DFT results

r2SCAN with HSE06 band edges run on parawollastonite (calcium metasilicate) [#14], O vacancy (V_O), site 4e at 0.24 0.63 0.01 finished: free-to-bound emission linewidth at 300 K (hole capture in charge state -1) = 0.68 eV
hybrid DFT (HSE06) run on 4H-silicon carbide, Si vacancy paired with a B-for-Si substitution (V_Si–B_Si) (remark: B_Si–v_Si(-4) may not be converged; B_Si–v_Si can rearrange into a lower defect) finished: trap level Et − Ev (-3/-4) = 3.02 eV, trap depth Ec − Et (-3/-4) = 0.12 eV
r2SCAN with HSE06 band edges run on CuHoS2 [#62], Mg-for-Cu substitution (Mg_Cu), in the growth that favours it most finished: defect formation energy E^f for a mid-gap Fermi level = 1.09 eV
r2SCAN with HSE06 band edges run on magnesium tantalate [#136], O self-interstitial (O_i), in the growth that favours it most (remark: further charges may be stable) finished: defect formation energy of the 0 charge state for EF at the valence band edge = 2.88 eV, defect formation energy of the -1 charge state for EF at the valence band edge = 5.43 eV, defect formation energy of the -2 charge state for EF at the valence band edge = 8.00 eV
DFT (r2SCAN) run on rutile stannic oxide, Zn-for-Sn substitution paired with a Ta-for-Sn substitution (Zn_Sn–Ta_Sn) finished: lowest calculated energy vs. the NN pair (charge -1, separation 4.76 Å) = 0.77 eV
DFT (r2SCAN) run on Al4BaO7 [#62] finished: Al–O nearest-neighbor distance = 1.73 Å, Ba–O nearest-neighbor distance = 2.88 Å
r2SCAN+rVV10 run on Mn3TeS8 [R-3m], (0001) surface, ending in 4 S over Mn3Te finished: sphere-integrated magnetisation of the outermost manganese atoms = 3.11 Bohr magnetons
r2SCAN with HSE06 band edges run on o-hafnia [#29], Na-for-Hf substitution (Na_Hf) (remark: further charges may be stable) finished: PL FWHM (300 K, electron capture, initial charge -2) = 0.71 eV
r2SCAN with HSE06 band edges run on antimony(III) sulfate [#14], Mg-for-Sb substitution (Mg_Sb), site 4e at 0.35 0.06 0.78 (remark: further charges may be stable) finished: number of singly occupied orbitals in the 0 charge state = 1, number of singly occupied orbitals in the -1 charge state = 0.00
r2SCAN with HSE06 band edges run on Mg2CdS3 [Fdd2], interstitial S finished: trap level Et − Ev (+2/+1) = 0.46 eV, trap depth Ec − Et (+2/+1) = 3.11 eV, trap level Et − Ev (+1/0) = 0.65 eV, trap depth Ec − Et (+1/0) = 2.92 eV, trap level Et − Ev (0/-2) = 3.32 eV, trap depth Ec − Et (0/-2) = 0.25 eV
r2SCAN with HSE06 band edges run on Cu2HgS3SiTe [#8], F-for-S substitution (F_S), site 4b at 0.35 0.28 0.21, in the growth that favours it most (remark: further charges may be stable) finished: defect formation energy E^f for a mid-gap Fermi level = 0.69 eV
r2SCAN+rVV10 with HSE06 band edges run on Ga2Mg2S4Se [#164], Se vacancy (V_Se), in the growth that favours it most (remark: further charges may be stable) finished: defect formation energy of the +2 charge state for EF at the valence band edge = -0.31 eV, defect formation energy of the +1 charge state for EF at the valence band edge = 0.89 eV, defect formation energy of the 0 charge state for EF at the valence band edge = 2.20 eV